Calculated properties

formula & functional & remark & W_sep [J m-2] \\
\hline
Fm-3m Au(100) on Pnma TaVO5(100) & r2SCAN+rVV10 & this method failed a lab check: work of separation & 0.264 \\